First-principles data

compound; space group; case; theory; remark; result
cubic Ir3W; Pm-3m; Ta substitutional on W (Ta_W), 1 of 8 replaced; DFT-r2SCAN; -; DOS within ~0.4 eV of E_F 0.652 states/eV per atom
Ca3Zn2As4; C2/m; (010) surface, 6.2 Å film; DFT-r2SCAN; -; electron affinity 3.51 eV
cubic AlIrZrMg; F-43m; -; vdW-DF3-opt1; -; hole conductivity effective mass (directional harmonic mean) 0.610 m_0
Ga2S3; -; Co substitutional on Ga (Co_Ga) (6-fold site) in a sheet, 1 of 16 replaced; DFT-r2SCAN; -; "theoretical widest gap in the density of states around E_F 1.885 eV; theoretical energy separation between the highest filled and lowest empty states 1.885 eV"
HfSn4SSe9; Cm; sheet, 1 layer; rev-vdW-DF2; doubtful; ionisation energy 5.97 eV
PtAg3; -; (010) film, about 8 Å thick ({110} on the underlying cubic axes), with Cu for the outermost Ag; DFT-PBEsol; -; work function Φ 4.80 eV
pyrite-type PdSe2; -; Ga substitutional on Pd (Ga_Pd), 1 of 8 replaced; PET-MAD-S 1.6 (machine-learned potential); -; substitution energy 0.09 eV
orthorhombic ZnGeO3; Pnma; B substitutional on Ge (B_Ge), 1 of 8 replaced; DFT-r2SCAN; -; "cell spin magnetic moment 1 μB; maximum local spin moment 0.410 μB"
trigonal ZrHf2C3; P-3m1; Nb substitutional on Zr (Nb_Zr), 25% Nb doping; DFT-r2SCAN; -; DOS within ~0.4 eV of E_F 0.166 states/eV per atom
hexagonal Na2SeS; P6_3mc; -; PBEsol+D3; -; V/N 22.3 Å³ per atom
GeS2; P42/nmc; Cu substituting for Ge, 1 in 8; DFT (LDA); doubtful; "cell spin magnetic moment 0.000 μB; maximum local spin moment 0.000 μB"
triclinic Cu3Pt5; P1; neutral Pt on the Cu site (Pt_Cu) (site 1 of 3), 24-atom host supercell, Cu-rich regime; DFT-r2SCAN; -; formation enthalpy 0.53 eV
CuAl2O4; Fd-3m; Cl substituting for O, 1 in 16; SOGGA; -; "DOS within ~0.4 eV of E_F 0.445 states/eV per atom; spin polarization near E_F -58.48 %; cell spin magnetic moment 2.999 μB; maximum local spin moment 0.560 μB"
orthorhombic Al5Zn2Ba; Immm; -; PET-MAD-S 1.6 (machine-learned potential); -; V/N 19.9 Å³ per atom
CuNiV2O7; Cc; -; DFT-PBEsol; -; "polycrystalline shear wave velocity 2.794 km s⁻¹; θ_D from the mean sound velocity 397.6 K"
trigonal Zr2O; P312; -; vdW-DF3-opt1; -; DOS within ~0.4 eV of E_F 0.469 states/eV per atom